Simulation summary

HSE06 predicts that an Al–B defect pair (AlB–BN) in h-boron nitride [P63/mmc, No. 194] (at the measured lattice, charge +3, spin 1/2, about Cs symmetry, nucleus: B with 2 N at 1.40 to 1.43 Å, 3.01 Å from the atom with the most spin, mean of 2 alike) (remark: in a test radical the isotropic part was over 25% off the all-electron value) has a ¹¹B isotropic HFCC of -4.48 MHz and an A_dip(¹¹B) (A∥ = A_iso + 2A_dip) of 2.31 MHz.